Computed values

Pb₂BaTe₃ [P-3m1], -0.5% (0001) biaxial strain by HSE06 hybrid DFT => calculated direct band gap 1.804 eV, median energy of optical excitations 3.565 eV
AlLiK₂H₆ [Fm-3m] by HSE06 hybrid DFT => calculated direct band gap 4.017 eV, harmonic average of the effective mass of holes over crystal directions 0.608 m₀, median energy of optical excitations 8.066 eV
carbon ditelluride [Cmce], 0.5 GPa by HSE06+D3 => calculated direct band gap 1.225 eV
Ba₂KO₆I [R-3], uniaxially strained by +0.8% along [11-20] by vdW-DF-cx (remark: doubtful: the cells may differ in a second way, such as a distortion that only some of them made, so their differences needn't come from the stated change) => calculated direct band gap 3.309 eV
TlHgCsCl₆ [P312], uniaxially strained by +1% along [11-20] by HSEsol => calculated direct band gap 3.290 eV
BeAs2 [C2/c], at 16 GPa by HSE06 hybrid DFT => calculated direct band gap 1.022 eV, harmonic average of the effective mass of holes over crystal directions 0.205 m₀
ScGaB₂N₄ [I-4m2] by DFT (PBEsol) => calculated direct band gap 0.658 eV
AlIn₄P₄Sb [Imm2], -1.5% (001) biaxial strain by HSE06 hybrid DFT => calculated direct band gap 0.981 eV, median energy of optical excitations 4.652 eV